Simulation summary

[Pt(C2H7NO)2]²⁺ in aqueous solution, square planar, singlet, ligand bound by 2 alcohol OH and 2 amine N, protonated at coordinated alcohol O ×2; ligand, in any protonation state: ethanolamine / B3LYP-D4/C-PCM with 12 explicit outer waters / average distance from platinum to the coordinated amino nitrogen: 2.032 Å / average of the Pt–OH(alcohol) bond lengths: 2.086 Å / number of H-bonds donated by the solute to the outer waters: 6 / nHB accepted from outer-shell waters: 1